1. zinc blende InP in F-43m, cubic, Sn_In–V_P pair, charge +1, spin 1/2, about Cs symmetry, nucleus: P with 4 In at 2.55 to 2.58 Å, 2.55 Å from the atom with the most spin, mean of 2 alike: HSE06 (remark: this charge is never the stable one; the isotropic part lacks core polarization) principal ³¹P hyperfine value (smallest in size) 76.0 MHz, principal ³¹P hyperfine value (middle in size) 77.8 MHz, principal ³¹P hyperfine value (largest in size) 125 MHz
2. zinc blende GaP in F-43m, cubic, Cd_Ga–Zn_Ga pair, charge -1, spin 1/2, about Cs symmetry, nucleus: P with 3 Ga at 2.34 to 2.36 Å and 1 Zn at 2.39 Å, 3.69 Å from the atom with the most spin: HSE06 (remark: the isotropic part lacks core polarization) principal ³¹P hyperfine value (smallest in size) 42.5 MHz, principal ³¹P hyperfine value (middle in size) 44.3 MHz, principal ³¹P hyperfine value (largest in size) 184 MHz